r2SCAN meta-GGA run on La2PO2 (P-1) finished: E_form = -2.95 eV per atom
r2SCAN+rVV10 run on bismuth sulfide bromide(100) (#62) finished: γ_surf = 0.17 J m⁻²
r2SCAN+rVV10 run on lead hafnium tantalum oxide Pb4Hf2Ta2O13 (#44) finished: calculated minimum direct energy gap = 2.36 eV
PBEsol run on BN: monolayer hexagonal BN with 3 C added and 2 N removed, structure 4d976c finished: energy difference ΔE with respect to the starting configuration = -0.04 eV